Ni2GeSi (P21/m), at 5 GPa by LDA → average DOS within approximately ±0.2 eV of the Fermi level 0.275 states/eV per atom
Zn2PH (P-6m2) by r2SCAN+D3(BJ) → average DOS within approximately ±0.2 eV of the Fermi level 0.033 states/eV per atom